crystal  space group  case  method  remark  result
ordered Sn0.5Ge0.5Te  Cm  -  r²SCAN  -  average volume per atom 30.6 Å³ per atom
ordered Sn0.6Si0.1Ge0.3  Imm2  -  GFN1-xTB (tight binding)  -  ΔE_mix vs. Imm2 Sn3Si2 and Imm2 Sn3Ge2 -41.09 meV atom⁻¹
ZnC4H2O4  C2/c  phosphorus atom occupying a carbon lattice site (next to 1 H), 12.5% P  HSE06  -  calculated HOMO-LUMO gap 1.927 eV; total spin moment m_s of the cell 1 μ_B; largest atomic spin magnetic moment 0.159 μ_B
Pd2NiTe6  C2/m  -  PBEsol  -  density of electronic states g(E) within roughly 0.2 eV on either side of the Fermi level 0.519 states/eV per atom
CaAu2Al  Pnma  -  PBEsol  -  E_form -0.70 eV atom⁻¹
AcFBrI  -  neutral I-on-Br antisite in a sheet, 36-atom cell  HSE06  doubtful  valence band maximum below the vacuum level 7.38 eV
Sn5Ge3Si4  P3m1  antimony atom occupying a tin lattice site (site 4 of 5), 6.67% Sb  r²SCAN  -  lattice parameter a 4.190 Å; cell length c 21.09 Å; average distance from the dopant site to its 4 nearest neighbors 2.719 Å; change in average atomic volume 0.745 %
ordered PbS0.6Se0.4  C2/m  -  LDA  doubtful: it includes the strain energy of another functional's geometry  E_form -0.58 eV atom⁻¹
Y4SiGeS2  I-4m2  (100) surface plane, 5.6 Å film  PBEsol  -  surface formation energy 0.83 J m-2
Fe5Co2Ni  Pm  neutral nickel-on-iron antisite defect (next to 1 Co, 5 Fe and 2 Ni), 32-atom cell  HSE12s  -  density of electronic states g(E) within roughly 0.4 eV on either side of the Fermi level 0.238 states/eV per atom; spin polarisation of the electronic states near the Fermi level -9.21 %; total spin moment m_s of the cell 79.78 μ_B; largest atomic spin magnetic moment 3.442 μ_B
RhPdBi4  P4/mmm  -  r²SCAN  -  K_0 86 GPa
WMnFe4  F-43m  neutral iron vacancy, 24-atom cell, from the pure elements  SevenNet-0 (machine-learned potential)  -  defect formation energy 0.75 eV
Li2ZnSi  F-43m  (110) surface plane, 6.3 Å film  r²SCAN  doubtful: it includes the strain energy of another functional's geometry  surface formation energy 0.81 J m-2
SrCaAu2Zn2  P-3m1  -  HSE06  -  calculated band-gap energy 0.00 eV
Sc2GaAl2N5  Imm2  neutral gallium vacancy, 50-atom cell, from the pure elements  SCAN+rVV10  doubtful: it includes the strain energy of another functional's geometry  defect formation energy 6.99 eV
Heusler Co2MnGa  Fm-3m  ruthenium atom occupying a gallium lattice site, 1 in 8  PBEsol+DMFT  -  max. long-lived d moment (PM state) 3.326 μ_B; maximum instantaneous local moment of a d shell 3.530 μ_B